Computed values

an unsupported 5-cation-layer HfO₂ (101) slab cleaved from the tetragonal P42/nmc phase (indexed on a 3.6 × 3.6 × 5.2 Å cell, 1×2 cell, bare) was studied in one-shot HSE06 on r2SCAN+rVV10 orbitals and geometries (remark: not checked against measurements; it may have no barrier to the lower form; only metastable), where its surface energy (mean of both faces) equals 1.17 J/m^2 and its total energy relative to the bulk m-phase (P21/c) equals 482.3 meV per cation.